Simulation summary

With r2SCAN on r2SCAN+rVV10 geometries, we obtain for one N2 molecule in vitreous Y2O3 (remark: not checked against measurements; a learned potential made the glass; in some cells the gas is partly an ion, which semilocal DFT favours, or a lower path may be missing, or counted from a lower form of the glass, or one of the path's saddles is unconfirmed, so the barrier may be too low) a barrier to diffusion (highest point of the easiest path through the glass, relative to the lowest site, median over 5 cells) of 2.51 eV.

With rev-vdW-DF2 on r2SCAN+rVV10 geometries, we obtain for one NO molecule in amorphous SiBCN with 8% H (modelled as Si28B24N54C8H10) (remark: not checked against measurements; the glass is a bond-switching model; the search can miss sites where the gas takes an electron or reacts; for the intact gas, which may also react with the glass; may be too low, as a cell with no path isn't counted; in some cells counted from a lower form of the glass, or what the saddle joins is unconfirmed, or the barrier is only a lower bound for its path, or the top is approximate, as no saddle converged, or a structure isn't fully relaxed, or another electronic state may be lower) a barrier to diffusion (highest point of the easiest path through the glass, relative to the lowest site, median over 4 cells) of 1.26 eV.